Computed values

* monoclinic In5GaP6 in #6, point defect Cd_In (site 1 of 5), substituted fraction x = 1/10: PET-OMat-S (machine-learned potential) substitution energy E_sub 0.80 eV
* rhombohedral GeSi5C5Sn in #146, point defect In_Si (site 2 of 3), substituted fraction x = 1/10: PET-OMat-S (machine-learned potential) substitution energy E_sub 3.06 eV
* orthorhombic ScPb2TaO6 in #38, point defect Cu_Pb, substituted fraction x = 1/8: DFT (PBE) (remark: doubtful: it includes the strain energy of another functional's geometry) substitution energy E_sub 2.38 eV
* zinc-blende ZnS in #216, point defect As_S, substituted fraction x = 1/16: DFT (PBE) (remark: doubtful: it includes the strain energy of another functional's geometry) substitution energy E_sub 2.55 eV
* GaP, point defect Te_P, substituted fraction x = 1/16: PBE+D3(BJ) substitution energy E_sub 1.51 eV
* orthorhombic MoRu7 in #35, point defect Pb_Mo, substituted fraction x = 1/4: DFT (PBEsol) substitution energy E_sub 2.07 eV
* MgZnO2 in P-4m2, Sn substituting for Zn, 1 in 8: SevenNet-0+D3(BJ) (machine-learned potential) substitution energy E_sub 1.44 eV
* hexagonal TaB2, point defect W_Ta, substituted fraction x = 1/8: r2SCAN meta-GGA substitution energy E_sub 1.86 eV
* orthorhombic ordered W0.8Mo0.2Si2 in #69, point defect Re_W (site 1 of 2), substituted fraction x = 1/12: DFT (PBEsol) (remark: doubtful) substitution energy E_sub 0.19 eV
* Mg5ZnO6 in P2/m, Sb substituting for Zn, 1 in 4: DFT (PBE) substitution energy E_sub 4.97 eV
* tetragonal ThRh2Si2 in #139, point defect Bi_Si, substituted fraction x = 1/10: DFT (PBEsol) substitution energy E_sub 2.65 eV
* HfZrN2 in Pmma, O substituting for N (next to 4 Hf and 2 Zr), 1 in 16: DFT (PBE) (remark: doubtful: it includes the strain energy of another functional's geometry) substitution energy E_sub -1.47 eV
* monoclinic SnSSe in #8, point defect Br_Se (site 4 of 4), substituted fraction x = 1/8: rev-vdW-DF2 (remark: doubtful: it includes the strain energy of another functional's geometry) substitution energy E_sub -0.52 eV
* ordered AlSe0.5S0.5, point defect I_Se in a sheet, substituted fraction x = 1/9: DFT-LDA (remark: doubtful: it includes the strain energy of another functional's geometry) substitution energy E_sub 1.28 eV
* tetragonal ZrOS in #129, point defect Lu_Zr, substituted fraction x = 1/8: DFT (PBEsol) substitution energy E_sub 0.64 eV
* TiMoS4 in R3m, P substituting for S (site 2 of 4), 1 in 16: DFT-LDA (remark: doubtful: it includes the strain energy of another functional's geometry) substitution energy E_sub 2.33 eV
* tetragonal Cu2O in #134, point defect F_O, biaxial ε∥ = +0.8% on (001), doping level 1/8: SevenNet-0 (machine-learned potential) substitution energy E_sub 0.29 eV
* hexagonal LaNi4Al in #187, point defect In_Al, substituted fraction x = 1/6: r2SCAN meta-GGA (remark: doubtful: it includes the strain energy of another functional's geometry) substitution energy E_sub 1.02 eV
* A15-type V3Ge, point defect Ga_Ge, substituted fraction x = 1/8: r2SCAN meta-GGA substitution energy E_sub 0.70 eV
* cubic Ga4As3N in #215, point defect Ge_As, substituted fraction x = 1/12: DFT (PBEsol) substitution energy E_sub 0.98 eV
* tetragonal GeSi2C2Sn in #119, point defect Bi_Sn, substituted fraction x = 1/5: DFT-LDA substitution energy E_sub 2.53 eV
* trigonal ordered Cd0.5Zn0.5Te in #156, point defect In_Cd (site 1 of 2), substituted fraction x = 1/8: AM05 (remark: doubtful: it includes the strain energy of another functional's geometry) substitution energy E_sub 0.83 eV
* cubic ThB6 in #221, point defect Hf_Th, substituted fraction x = 1/4: DFT (PBEsol) (remark: doubtful) substitution energy E_sub 3.17 eV
* zircon-type LuPO4 in #141, point defect Sr_Lu, substituted fraction x = 1/6: MACE-MPA-0 (machine-learned potential) substitution energy E_sub 4.34 eV
* half-Heusler ScPtSb, point defect Hf_Sc, substituted fraction x = 1/16: PET-OMAD-S (machine-learned potential) substitution energy E_sub 0.76 eV
* tetragonal CsKHCl in #99, point defect Br_Cl, substituted fraction x = 1/8: DFT (PBEsol) substitution energy E_sub 0.30 eV
* marcasite-type FeSe2 in #58, point defect I_Se, substituted fraction x = 1/16: SevenNet-l3i5+D3(BJ) (machine-learned potential) substitution energy E_sub 0.82 eV
* CoNiF4 in Cmmm, Cr substituting for Co, 1 in 4: DFT (PBE) (remark: doubtful) substitution energy E_sub -1.99 eV
* orthorhombic Mg6GaSb in #25, point defect Sn_Sb, substituted fraction x = 1/4: DFT (PBEsol) substitution energy E_sub 0.04 eV
* Hf2N2IBr, point defect Se_Br in a sheet, substituted fraction x = 1/4: revPBE (remark: doubtful: it includes the strain energy of another functional's geometry) substitution energy E_sub 1.82 eV
* Hg2Zn3S2Te3 in Cm, Ga substituting for Zn (site 1 of 3), 1 in 9: DFT-LDA (remark: doubtful: it includes the strain energy of another functional's geometry) substitution energy E_sub 0.84 eV
* hexagonal Y4As2S3 in #187, point defect Cd_Y (6-fold site), substituted fraction x = 1/12: DFT-LDA substitution energy E_sub 4.52 eV